Calculated properties

[r²SCAN+rVV10] a free-standing (011) film of 2 cation layers cut from polar orthorhombic (Pmn21) HfO2, indexed on a 3.4 × 5.1 × 3.8 Å cell, bare, faces named by its polarization as cut (remark: not checked against measurements; the film left that phase as it relaxed, and what it became depends on the search): excess stress per face along the cell's 6.81 Å edge (positive if tensile) = 5.11 N/m, excess stress per face perpendicular to the cell's 6.81 Å edge (positive if tensile) = 1.49 N/m, magnitude of the shear excess stress per face along the cell's 6.81 Å edge = 0.76 N/m